Calculated properties

DFT (r2SCAN) predicts that Cu2InAlSe3S in P1 has a first-step mass loss due to Se release of 14.7 %. DFT (r2SCAN) predicts that Cu4ZrSe4 in I-42m has a first-step mass loss due to Se release of 11.9 %. DFT (r2SCAN) gives Ag2CdSiSe3S in Cm a first-step mass loss due to Se release of 12.6 %.